formula & case & functional & remark & isotropic ¹⁷O hyperfine coupling a [MHz] & axial ¹⁷O hyperfine coupling b (A∥ = a + 2b) [MHz] & quadrupole coupling eQVzz/h of ¹⁷O [MHz] & net spin on the atom (in its Voronoi cell) [electrons] \\
\hline
alpha-quartz silicon dioxide & $\mathrm{F_{O}}$-$\mathrm{F_{i}}$ pair, charge -1, spin 1/2, about C1 symmetry, nucleus: O with 2 Si at 1.59 to 1.69 Å, 3.95 Å from the atom with the most spin & DD-PBE0 on HSE06 geometries & this charge is never the stable one & -4.63 & -1.08 & -5.63 & 0.008 \\